Simulation summary

rutile MgF2 (P42/mnm), at a pressure of 10 GPa; GW (G0W0 from PBEsol); calculated direct gap E_g,dir 12.07 eV; vs observed: MgF2 (P42/mnm) at ambient pressure: band gap 12.2 eV
Hg (P6/mmm), -0.8% axial strain in the [0001] direction; r2SCAN+D3(BJ) (remark: doubtful); D(E) averaged from about 0.2 eV below to about 0.2 eV above E_F 0.148 states/eV per atom
Sn3SiO8 (Cmmm), at a pressure of 15 GPa; LDA; calculated E_g 1.67 eV
PbCaTi2O6 (P4/mmm), in the PbCaZr2O6 lattice; HSE06; calculated E_g 2.78 eV